First-principles data

DFT-r2SCAN gives a (010)-oriented ordered PbS0.2Se0.6Te0.2 surface [Cm, #8] (4.3 Å film) a surface energy of 0.22 J m-2. r2SCAN+rVV10 gives a (100)-oriented Na2FrSbS4 surface [I-42m, #121] (3.7 Å film) a surface energy of 0.34 J m-2.